SiH$_4$ adsorbed on the Mo(110) surface precovered with 2.9 × 10^14 (CH$_3$)$_3$CN/cm² (simulation cell of 1.75 nm² in the surface plane) was studied in rev-vdW-DF2 (remark: it may split as it lands), where its nearest-neighbour Si_ads–Mo_surf distance equals 2.50 Å, its nearest-neighbour H_ads–Mo_surf distance equals 1.81 Å and its d$_{max}$(Si-H) within the adsorbate equals 1.74 Å.